First-principles data

formula, symmetry, case, functional, result
IrLa2Sn4, "Amm2, #38", Ir-193 Moessbauer spectrometry, r2SCAN, "δIS (Ir, rel. to Ir metal) -0.40 mm/s"
La2Zn5In, Cmcm, -, r2SCAN, optical reflectivity R at 450 nm 58 %; optical reflectivity R at 550 nm 57 %; optical reflectivity R at 633 nm 56 %; optical reflectivity R at 650 nm 56 %
AlF6GaMg, "P312, #149", -, r2SCAN, rate of change of the band gap with pressure -58.7 meV/GPa; computed bandgap volume deformation potential αV 2.38 eV; computed hydrostatic deformation potential of the lowest direct gap (dE/d ln V) 2.17 eV; bulk modulus 40.4 GPa
CsK2O4Tc, "I-42m, #121", -, r2SCAN, d ln M/d ln V 0.03; bulk modulus 31.4 GPa
F2La2N, "P-3m1, #164", -, r2SCAN+rVV10, distance between the nearest lanthanum and fluorine atoms 2.51 angstrom; distance between the nearest lanthanum and nitrogen atoms 2.62 angstrom
KSn2VCl8, P-1, -, r2SCAN+U+rVV10, mean atomic volume 26.6 Å3/atom
Hf2IrPd, "C2/m, #12", -, r2SCAN, mean atomic volume 18.2 Å3/atom
Ga2La3Sn3, "Cmcm, #63", -, r2SCAN, DOS at the Fermi level 0.32 per eV per atom
EuScGe, I4/mmm, -, r2SCAN, magnetization M 0.00 μ_B/atom
LiN2U, "I41/amd, #141", -, r2SCAN, modulus of the nitrogen nuclear quadrupole coupling e²Qq/h 0.903 MHz; position of the highest-frequency peak in the nitrogen NQR spectrum 0.822 MHz
double perovskite Sr2NiTeO6, C2/m, -, r2SCAN+U, largest sphere-integrated spin magnetic moment 1.71 μB
Gd2Ir3Ge5, Ibam, -, r2SCAN, ħω_p 2.28 eV; Fermi-surface rms average of vF 3.29 ×10⁵ m/s; product of resistivity and mean free path 34.8 ×10⁻¹⁶ Ω m²; min. plasma freq. 2.24 eV; max. plasma freq. 2.35 eV; ρλ along the most favorable axis 32.0 ×10⁻¹⁶ Ω m²